hydroxylated α-Al2O3(0001), with 15.3 bridging OH per nm², surface O atom (bonded to 2 Al, and to Al of the adsorbate; 0.1 Å below the adsorbate-free surface's top heavy atom) beside the adsorbed product of the step O-H* + Al(OiPr)3 → O-Al(OiPr)2* + iPrOH, coverage 0.73 per nm² by r2SCAN+rVV10 (remark: the product may have lower forms) → distance from O to its nearest bonded Al neighbour 1.78 angstrom, length of the longest oxygen–aluminum bond 1.86 angstrom, O–Al bond length to the adsorbate 1.73 angstrom